Computed values

aqueous etching of the Hf–O linkage of the cluster Hf(OH)3-OZr(OH)3, a model of doped or mixed HfO2, by H3PO4, with 3 more explicit water molecules and 1 mol dm⁻³ etchant, entering group attaches to the metal first, not the most favourable route found | ωB97M-V/C-PCM//B3LYP-D4 (remark: this method missed its lab check; a structure keeps a stray imaginary mode; the metal has fewer neighbors than in many solids, so may react far more easily than its film; the metal may hold too few waters; ωB97M-V's barriers on metals are below measured ones; forms with a further bridge, which can be much lower, were left out) | Gibbs energy barrier at 25 °C (largest rise from the reactants or any minimum reached first): 75.7 kJ/mol
diamond(100)-(2×1), with one H on each dimer atom, after replacing 7.9 H per nm² by F, A = 1.01 nm² per surface cell | r2SCAN+rVV10 | mean Bader charge (added F bonded to 1 C): -0.68 e | mean F-C bond length (added F bonded to 1 C): 1.383 Å
MgZn7Se8 (space group F-43m, No. 216), lead-for-magnesium substitution (Pb_Mg), alloy with an ordered atomic arrangement | DFT (r2SCAN) | unpaired electrons (charge +2): 0.0 | unpaired electrons (charge +1): 1 | unpaired electrons (charge 0): 0.0 | local moment on the Pb atom (charge +1, in its PAW sphere): 0.10 μB
ZrSi2 (space group Cmcm, No. 63), interstitial argon diffusion, at the energy minimum Ar displaces one Si atom and sits on its lattice site | PBEsol on rescaled r2SCAN geometries (remark: not checked against measurements; the small cell strains the saddle, raising its energy; reaching this path from the most stable site may cost more) | migration barrier for diffusion in three dimensions (without zero-point energy): 3.74 eV | migration barrier for diffusion in three dimensions (with zero-point energy from r2SCAN): 3.73 eV
Co at the Σ17 (410)[001] symmetric tilt grain boundary in fcc Cu, 1.26 solute atoms per nm² | RPBE (remark: the same calculation in r2SCAN missed its lab check; the functionals disagree on the sign) | segregation energy from its most stable site in bulk Cu (negative if bound) (most stable site): 0.07 eV
BeO (space group P63mc, No. 186), hexagonal wurtzite, shear plane (0001), shear direction [1-100], cell otherwise free to deform | DFT-PBEsol (remark: the same calculation in r2SCAN missed its lab check) | ideal shear strength (first peak of the true stress): 25.5 GPa
Ru2Al3 (space group I4/mmm, No. 139), iron diffusion by exchange with a vacancy, substituting for Ru, as a complex with a vacant Ru site | RPBE on r2SCAN geometries (remark: not checked against measurements; an upper bound; activation energies built on it missed their lab check) | migration barrier (within the (001) plane): 2.96 eV | upper bound on the migration barrier (in all three dimensions): 5.59 eV | top of the highest hop in which the guest moves (above the lowest guest-vacancy pair): 2.30 eV
rutile GeO2 (space group P42/mnm, No. 136), cadmium-for-germanium substitution (Cd_Ge), charge -1, spin 1/2, about D2h symmetry, nucleus: O with 2 Ge at 1.79 Å and 1 Cd at 2.11 Å, 2.11 Å from the atom with the most spin, mean of 2 alike | DD-PBE0 on HSE06 geometries (remark: the sign means little, as η is near 1) | quadrupole coupling eQVzz/h of ¹⁷O: 6.63 MHz
hydroxylated monoclinic HfO2(-111), with 2.3 terminal OH and 2.3 bridging OH per nm², reaction O-H* + SiH(NMe2)3 → O-SiH(NMe2)2* + HNMe2 (first ligand exchange), 1.31 nm² cell | r2SCAN+rVV10 (remark: not checked against measurements; other bonds change too; the by-product is still bonded) | reaction energy (from the separated reactants to the adsorbed products, before desorption): -1.07 eV
CoH(PF3)4* → Co(PF3)4* + H* on Si-precovered Co/Si-terminated CoSi(100) (12.8 Si/nm²), lateral cell area: 1.56 nm² | rev-vdW-DF2 (remark: this method missed its lab check on clean surfaces' barriers; no saddle was found on the path) | energy of the proposed path's top above the adsorbed reactant: 0.43 eV | energy of the proposed path's top above the separately adsorbed products: 1.40 eV | energy of the proposed path's top relative to the gas-phase reactant: -0.26 eV
amorphous In-Zn oxide (In:Zn = 5:1), O atom (of a hydroxyl; neighbours In at 2.20 Å (which has 6 O), In at 2.23 Å (6 O), In at 2.29 Å (6 O); H at 0.995 Å; 1.0 Å from the defect) at interstitial H (charge +1; as a hydroxyl; nearest metals In at 2.6 Å, In at 2.7 Å, In at 2.7 Å, In at 2.8 Å and In at 3.0 Å) | r2SCAN with a full core hole (remark: such values missed their lab check; a learned potential made the glass) | shift of the onset of the O K-edge absorption (relative to the same atom without the defect): 2.18 eV | shift of the centroid of the O K-edge absorption (relative to the same atom without the defect): 1.14 eV
4H-SiC(11-20) dosed from the pristine state to 0.9 adsorbed HCl per nm², A = 1.07 nm² per surface cell | HSE06//r2SCAN+rVV10 (remark: r2SCAN+rVV10 missed its lab check on level shifts) | shift of the vacuum level from the unmodified surface (against the potential deep in the slab): 0.09 eV